First-principles data

| Crystal | Symmetry | Method | Net moment [μB/atom] |
|---|---|---|---|
| tetragonal MgTi2O4 | P41 | r2SCAN+U | 0.00 |
| orthorhombic Na4AgF5 | Immm | r2SCAN meta-GGA | 0.00 |
| MgTi3N4 | Cmmm | r2SCAN meta-GGA | 0.00 |
| trigonal Cs2In4O7 | P-31m | r2SCAN+rVV10 | 0.00 |
| monoclinic Ce2Co2Ge2C | C2/m | r2SCAN meta-GGA | 0.00 |
| orthorhombic ScNi2Ge | Pnma | r2SCAN meta-GGA | 0.00 |
| monoclinic KPdP | P21/c | r2SCAN meta-GGA | 0.00 |
| monoclinic Ca3Pd7Si4 | C2/m | r2SCAN meta-GGA | 0.00 |